DFT results

[WC] SrLaCuO4 (Cmcm) (remark: doubtful: it includes the strain energy of another functional's geometry): energy relative to the I4mm ordering = 3.166 meV atom⁻¹